DFT results

BEEF-vdW gives a neutral N interstitial in Sc2Ti2Sn2O [I4/mmm] (35-atom cell, from the pure elements) (remark: doubtful: it includes the strain energy of another functional's geometry) a defect formation enthalpy ΔH_f of -0.9 eV.
DFT (LDA) predicts that the neutral V_Sc defect in MgScAlO4 [Imma] (28-atom cell, chemical potentials of the pure elements) (remark: doubtful: it includes the strain energy of another functional's geometry) has a defect formation enthalpy ΔH_f of 14.0 eV.
DFT-HSE06 predicts that the neutral Sb_i defect in Au3Sb2 [P2_1/c] (Sb-rich environment, 30 atoms per supercell) (remark: doubtful: it includes the strain energy of another functional's geometry) has a defect formation enthalpy ΔH_f of 1.4 eV.
DFT-r2SCAN predicts that the neutral V_Pt defect (8-fold site) in Ca2TaPt3Ge4 [P-4m2] (30-atom cell, chemical potentials of the pure elements) has a defect formation enthalpy ΔH_f of 2.9 eV.
MACE-MPA-0 (machine-learned potential) gives a neutral Te interstitial in Pt2AgTe3 [P-3m1] (36-atom cell, from the pure elements) (remark: doubtful: a label or description may not fit the structure that was computed) a defect formation enthalpy ΔH_f of 0.8 eV.
r2SCAN+rVV10 predicts that the neutral V_Ti defect in TiCrIr6 [P4/mmm] (32-atom cell, chemical potentials of the pure elements) (remark: doubtful: it includes the strain energy of another functional's geometry) has a defect formation enthalpy ΔH_f of 5.5 eV.
DFT-r2SCAN predicts that the neutral Pd_Ti defect (6-fold site) in Ti10PdSb5 [C2] (32-atom cell, chemical potentials of the pure elements) has a defect formation enthalpy ΔH_f of 0.7 eV.
r2SCAN+SOC predicts that the neutral V_Zr defect (4-fold site) in Zr6SnBi2 [P31m] (27-atom cell, chemical potentials of the pure elements) (remark: doubtful: it includes the strain energy of another functional's geometry) has a defect formation enthalpy ΔH_f of 0.9 eV.
DFT-PBEsol predicts that a neutral O interstitial in SrPt2Zn3 [P6/mmm] (36-atom cell, from the pure elements) (remark: doubtful) has a defect formation enthalpy ΔH_f of -2.8 eV.
DFT-r2SCAN predicts that the neutral V_Pt defect (site 1 of 4) in CoPt4Ni3Si8 [Pm] (32-atom cell, chemical potentials of the pure elements) has a defect formation enthalpy ΔH_f of 2.3 eV.
DFT-HSE06 predicts that the neutral O_i defect in ScHf2Pt9 [P4/mmm] (24-atom cell, chemical potentials of the pure elements) (remark: doubtful: it includes the strain energy of another functional's geometry) has a defect formation enthalpy ΔH_f of 1.7 eV.
DFT-PBEsol predicts that a neutral O vacancy (5-fold site) in Ba2YZrO6 [C2/m] (30-atom cell, from the pure elements) has a defect formation enthalpy ΔH_f of 0.0 eV.
DFT-r2SCAN gives the neutral v_Pd defect (site 2 of 2) in Ti4VPd3 [P4/mmm] (32-atom cell, chemical potentials of the pure elements) (remark: doubtful: it includes the strain energy of another functional's geometry) a defect formation enthalpy ΔH_f of 2.4 eV.
DFT-HSE06 predicts that the neutral V_Ge defect (site 5 of 8) in SnGe8C [Cm] (30-atom cell, chemical potentials of the pure elements) (remark: doubtful: it includes the strain energy of another functional's geometry) has a defect formation enthalpy ΔH_f of 0.2 eV.
AM05 predicts that the neutral Sc_Pt defect (next to 12 Pt) in ScPt7 [Fm-3m] (Sc-rich environment, 32 atoms per supercell) (remark: doubtful: it includes the strain energy of another functional's geometry) has a defect formation enthalpy ΔH_f of -4.4 eV.
SevenNet-0 (machine-learned potential) predicts that a neutral Rh-on-Al antisite (14-fold site) in Rh3Ni3Cu2Al8 [P4/mmm] (32-atom cell, from the pure elements) has a defect formation enthalpy ΔH_f of 0.5 eV.